Computed values

crystal & symmetry & theory & shear modulus G [GPa] & E-modulus [GPa] \\
\hline
CsNi25Sn5Te10 & P4/m & r2SCAN+rVV10 & 17 & 42 \\